First-principles data

the reaction Mo(CH2CHCH2)Cp(CO)2* → Mo(CH2CCH2)Cp(CO)2* + H* on Mo(321) precovered with 1.8 CH2CHCH2 per nm², 1.67 nm² cell
functional: rev-vdW-DF2
remark: this method missed its lab check on clean surfaces' barriers; the layer rearranges into a higher form than its reference, and a lower one may exist; the search may have missed a lower arrangement of the layer
ETS − E(gas-phase reactant): -4.21 eV

the reaction MoBr4* → MoBr3* + Br* on Si-terminated tetragonal MoSi2(112) precovered with 4.0 N(CH3)2 per nm², 1.24 nm² cell
functional: optB88-vdW//rev-vdW-DF2
remark: the same calculation in rev-vdW-DF2 missed its lab check on clean surfaces' barriers; the surface itself rearranges; the layer rearranges into a higher form than its reference, and a lower one may exist; the path may rise further; only an estimate, as no saddle converged
ETS − E(gas-phase reactant): 0.46 eV

elementary step SiH3N(CH3)2(ads) → SiH2N(CH3)2(ads) + H(ads) on Ni-terminated δ-Ni2Si(100) (cell axes b < a < c) at Ni precoverage of 22.9 nm⁻², A = 1.05 nm²
functional: r2SCAN+rVV10//rev-vdW-DF2
remark: the same calculation in rev-vdW-DF2 missed its lab check on clean surfaces' barriers; may include the slab's own magnetism
ETS − E(gas-phase reactant): -2.83 eV
ETS(covered) − ETS(clean), both relative to the gas phase: -0.40 eV

splitting of surface-bound AlCl3 into surface-bound AlCl2 and Cl on the Al/Sc-terminated (111) face of Al3Sc already carrying 5.2 adsorbed iodine atoms per square nanometer, A = 1.16 nm²
functional: RPBE//rev-vdW-DF2
remark: the saddle has no imaginary mode on a rigid slab; the layer rearranges into a higher form than its reference, and a lower one may exist; any barrier to entering the layer is left out
ETS − E(gas-phase reactant): 0.82 eV